Computed values

crystal	case	functional	remark	minimum Al–Ni bond length [Å]	length of the longest aluminum–nickel bond [Å]	shortest Al–Al bond [Å]	largest bonded Al–Al distance [Å]	distance from surface Al to the bonded O atom of the adsorbate [Å]	distance from surface Al to the bonded C atom of the adsorbate [Å]
clean (110) surface of NiAl	surface Al atom (bonded to 6 Ni and 4 Al, and to O and C of the adsorbate; 0.1 Å above the adsorbate-free surface's top heavy atom) beside reacted Cr(CO)6 (split into C5CrO5 (on Al and Ni) and CO (on Ni)), surface coverage 1.08 nm⁻²	r2SCAN+rVV10	other products may be lower	2.46	2.80	2.86	2.99	1.83	2.09